{"formula": "ordered Sc0.75Ga0.25N", "sg": "I4/mmm", "xc": "PBEsol", "incompressibility [GPa]": 211}